cubic scandium oxide, pair made of interstitial hydrogen and a vacant oxygen site (H_i–Va_O), charge +1, atom: O with 4 Sc at 2.02 to 2.18 Å, 4.2 Å from the defect
functional: r2SCAN ΔSCF
remark: such values missed their lab check; the H fills the vacancy
E_B(O 1s) − E_B(O 1s, perfect crystal): 0.39 eV
initial-state contribution to the O 1s core-level shift relative to the perfect crystal: 0.38 eV
final-state relaxation contribution to the O 1s BE shift from the perfect-lattice value: 0.01 eV

clean Ti(0001), O atom (in O2Ru; bonded to Ru, and to 3 Ti of the surface; one of 2 alike) of reacted RuO4 (split into ORu (on Ti) and 3 × O (on Ti)), adsorption density 0.84 nm⁻²
functional: PBEsol ΔSCF on r2SCAN+rVV10 geometries
remark: not checked against measurements; other products may be lower
ΔBE(O 1s) vs. O bonded to Ru in RuO4(g) (adsorbate-free surface work function Φ added): -3.92 eV

GeO2/Ge(001) interface, O atom (bonded to 1 H at 0.96 Å and 1 Ge at 1.73 Å with an angle of 117°; bonded to the added H; 2.0 Å into the amorphous GeO2 from the interface) at interstitial H (charge -1; 2.6 Å into the amorphous GeO2 from the interface) in a stack
functional: PBEsol ΔSCF on HSE06 geometries
remark: atoms' shifts narrowly missed their lab check; one small model of the interface; atoms move off their sites; the H stays a proton, with its electrons on the stack's own atoms
O 1s core-level shift (CLS) referenced to the same atom in the defect-free cell: 0.83 eV
initial-state contribution to the O 1s core-level shift relative to the same atom without the defect: -0.33 eV
core-hole screening contribution to the O 1s shift with respect to the same atom in the absence of the defect: 1.16 eV

hexagonal lanthanum oxide (space group P-3m1), pair made of a silicon-for-lanthanum substitution and a fluorine-for-oxygen substitution (Si_La–F_O), charge 0, on the O site with 4 La at 2.37 to 2.45 Å, atom: O with 1 Si at 1.72 Å and 3 La at 2.51 to 2.75 Å, 1.7 Å from the defect
functional: r2SCAN ΔSCF
remark: such values missed their lab check
O 1s core-level shift relative to the same site in the perfect crystal: 0.68 eV
O 1s core-level binding energy shift relative to the average over O sites in the perfect crystal: 0.81 eV
initial-state component of the oxygen 1s XPS chemical shift, referenced to the same crystallographic site in the defect-free host: 0.46 eV
screening contribution to the O 1s binding-energy shift with respect to the corresponding site in the pristine crystal: 0.22 eV

GaN(10-10) with one NH2 adsorbed at each top-layer Ga site and one H at each top-layer N site, O atom (in O2; bonded to O) of reacted O3 (split into H2NO (with NH2 from the slab, with no bond to the surface) and O2 (on Ga)), adsorption density 1.01 nm⁻²
functional: r2SCAN ΔSCF on r2SCAN+rVV10 geometries
remark: not checked against measurements; other products may be lower; less sure, as electrons probably drifted into a level that the hole pulls down
core-level O 1s binding-energy shift relative to O bonded to 2 O in gaseous O3: -10.96 eV
O 1s CLS, final-state (screening) term, relative to O bonded to 2 O in gaseous O3: -3.75 eV

HfO2/Ge(001) interface, O atom (bonded to 1 Ge at 1.75 Å and 1 Hf at 2.10 Å with an angle of 155°; 3.2 Å from the defect's centre; 0.6 Å into the amorphous HfO2 from the interface) at a Ge dangling bond (backed by three Ge) with added F (charge 0; 0.1 Å into the amorphous HfO2 from the interface) in a stack
functional: HSE06 ΔSCF
remark: atoms' shifts narrowly missed their lab check; one small model of the interface; includes a wider rearrangement of the stack; atoms move off their sites
O 1s core-level shift (CLS) referenced to the same atom in the defect-free cell: 0.45 eV

amorphous HfO2 on amorphous InGa3Zn2O8, O atom (bonded to 1 H at 0.97 Å and 1 Ga at 1.88 Å with an angle of 107°; bonded to the added H; 6.2 Å into the amorphous InGa3Zn2O8 from the interface) at an O vacancy with added 2 H (charge +4; 6.2 Å into the amorphous InGa3Zn2O8 from the interface) in a stack
functional: PBEsol ΔSCF on HSE06 geometries
remark: atoms' shifts narrowly missed their lab check; one small model of the interface; includes a wider rearrangement of the stack; atoms move off their sites; the passivant doesn't stay bonded at the defect
O 1s core-level shift (CLS) referenced to the same atom in the defect-free cell: 1.26 eV
initial-state contribution to the O 1s core-level shift relative to the same atom without the defect: 0.73 eV
core-hole screening contribution to the O 1s shift with respect to the same atom in the absence of the defect: 0.53 eV

monoclinic hafnium oxide (space group P2_1/c), pair made of a sulfur-for-oxygen substitution and a magnesium-for-hafnium substitution (S_O–Mg_Hf), charge 0, on the O site with 3 Hf at 2.04 to 2.14 Å, atom: O with 1 S at 1.70 Å, 1 Mg at 2.10 Å and 2 Hf at 2.20 to 2.45 Å, 1.7 Å from the defect
functional: r2SCAN ΔSCF
remark: such values missed their lab check
O 1s core-level shift relative to the same site in the perfect crystal: 1.69 eV
O 1s core-level binding energy shift relative to the average over O sites in the perfect crystal: 1.45 eV
initial-state component of the oxygen 1s XPS chemical shift, referenced to the same crystallographic site in the defect-free host: 1.81 eV
screening contribution to the O 1s binding-energy shift with respect to the corresponding site in the pristine crystal: -0.12 eV

orthorhombic-phase Hf0.5Zr0.5O2 with TiN(111) top and bottom electrodes and 5.6 O atoms added per nm², O atom (bonded to 2 Ti at 2.02 Å and 2 Zr at 2.08 to 2.80 Å; 2.3 Å from the defect's centre; 1.4 Å outside the electrode's outer plane that the polarization points away from) at interstitial F (2.1 Å into the orthorhombic Hf0.5Zr0.5O2 from the electrode's outer plane that the polarization points away from) in a stack
functional: PBEsol ΔSCF on r2SCAN geometries
remark: atoms' shifts narrowly missed their lab check; one small model of the interface; the oxide has a head-to-head domain wall; the shift's zero is unsure by a few tenths of an eV
O 1s binding-energy shift relative to the defect-free orthorhombic Hf0.5Zr0.5O2 mean line, 3–5.5 Å from the metal interface: -1.24 eV
initial-state part of the O 1s shift (relative to the mean line 3 to 5.5 Å from the metal in the orthorhombic Hf0.5Zr0.5O2 without the defect): -0.67 eV
final-state (screening) part of the O 1s shift (relative to the mean line 3 to 5.5 Å from the metal in the orthorhombic Hf0.5Zr0.5O2 without the defect): -0.57 eV

amorphous indium gallium zinc oxide with an atomic ratio of In:Ga:Zn = 2:1:1, hydroxyl's O at interstitial H (charge +1)
functional: r2SCAN ΔSCF
remark: a learned potential made the glass; without the cell's charged background, about 0.2 eV higher per unit of positive charge; some sites aren't minima in HSE06; some sites include a lasting rearrangement of the glass
O 1s XPS binding energy shift from the oxygen average of the defect-free film, mean of the 3 sites coordinated to 1 In and 2 Zn: 1.49 eV

amorphous Al2O3 with 7.2 OH per nm², O atom (bonded to C and Hf, and to Al of the surface) of intact adsorbed Hf(OiPr)4, coverage 0.45 per nm²
functional: HSE06 ΔSCF on r2SCAN+rVV10 geometries
remark: not checked against measurements; one small patch, and a learned potential made the glass; the surface is metastable, as it has a lower form
core-level O 1s binding-energy shift (relative to O bonded to C and Hf in gaseous Hf(OiPr)4): -0.10 eV

amorphous In-Ga-Zn oxide (In:Ga:Zn = 5:1:3), O atom (neighbours Zn at 1.91 Å (which has 4 O), In at 2.00 Å (4 O), In at 2.02 Å (5 O)), defect-free, quenched sample 5
functional: LAK ΔSCF on r2SCAN geometries
remark: not checked against measurements; a learned potential made the glass
O 1s XPS binding energy shift vs. the mean over O atoms in the defect-free film: -0.25 eV

amorphous HfO2 on amorphous InGaZn4O7, O atom (bonded to 1 H at 0.98 Å, 2 Zn at 1.96 to 2.05 Å and 1 Hf at 2.31 Å; bonded to the added H; 0.8 Å into the amorphous InGaZn4O7 from the interface) at an O vacancy with added 2 H (charge +4; 0.5 Å into the amorphous InGaZn4O7 from the interface) in a stack
functional: HSE06 ΔSCF
remark: atoms' shifts narrowly missed their lab check; one small model of the interface; includes a wider rearrangement of the stack; an unsure alignment; atoms move off their sites; the passivant doesn't stay bonded at the defect; the defect has rebonded away from its first site
O 1s core-level shift (CLS) referenced to the same atom in the defect-free cell: 2.61 eV

amorphous Ga-Zn-O with Ga:Zn = 5:1, O atom (of a hydroxyl; neighbours Ga at 1.90 Å (which has 4 O), Zn at 1.97 Å (4 O); H at 1.032 Å; 1.03 Å from the defect) at interstitial H (charge +1; as a hydroxyl; nearest metals Ga at 2.3 Å, Zn at 2.3 Å, Ga at 2.7 Å, Ga at 3.0 Å and Ga at 3.6 Å)
functional: LAK ΔSCF on r2SCAN geometries
remark: a learned potential made the glass; without the cell's charged background, about 0.2 eV higher per unit of positive charge
O 1s XPS binding energy shift vs. the mean over O atoms in the defect-free film: 0.71 eV

monoclinic HfO2(001) film on an amorphous SiO2 substrate, O atom (bonded to 2 Si at 1.70 to 1.71 Å and 1 Hf at 2.43 Å; 1.6 Å from the defect's centre; 0.5 Å into the amorphous SiO2 from the interface) at an O vacancy (charge +2; 0.6 Å into the amorphous SiO2 from the interface) in a stack
functional: PBEsol ΔSCF on HSE06 geometries
remark: atoms' shifts narrowly missed their lab check; one small model of the interface; atoms move off their sites
O 1s core-level shift (CLS) referenced to the same atom in the defect-free cell: 2.56 eV
initial-state contribution to the O 1s core-level shift relative to the same atom without the defect: 2.29 eV
core-hole screening contribution to the O 1s shift with respect to the same atom in the absence of the defect: 0.27 eV

slab of GaN with SiO2-covered polar faces, O atom (bonded to 1 Si at 1.58 Å and 1 Ga at 1.85 Å with an angle of 115°; 2.6 Å from the defect's centre; 1.4 Å into the amorphous SiO2 from the interface at the N face (000-1) of GaN) at an O vacancy (charge 0; 1.7 Å into the amorphous SiO2 from the interface at the N face (000-1) of GaN) in a stack
functional: r2SCAN ΔSCF on HSE06 geometries
remark: atoms' shifts narrowly missed their lab check; one small model of the interface
O 1s core-level shift (CLS) referenced to the same atom in the defect-free cell: -0.23 eV